DFT results

rev-vdW-DF2 gives the band of the bend of OH bonded to Si (one mode per cell) at the reacting site before the step O-H* + SiMe3(NMe2) → O-SiMe3* + HNMe2 on OH/H-terminated Si(100)-(2×1) (one of each per dimer, all OH on the same side of the dimer row) (1.2 nm² cell) (remark: not checked against measurements) an infrared intensity (per cell, field normal to the surface) of 18 km/mol.
rev-vdW-DF2 predicts that the band of the rock of CH3 bonded to Si (mixed with the antisymmetric Si-C stretch of CH3 bonded to Si; skeletal bend at Si bonded to three C and O; the 2nd highest in wavenumber of 3 such; 8 modes per cell) on α-cristobalite SiO2(101) with 2.4 OSiMe3 and 2.4 OH per nm² (1.6 nm² cell) (remark: not checked against measurements; one of several forms of this termination) has an infrared intensity (per cell, field normal to the surface) of 7.4 km/mol.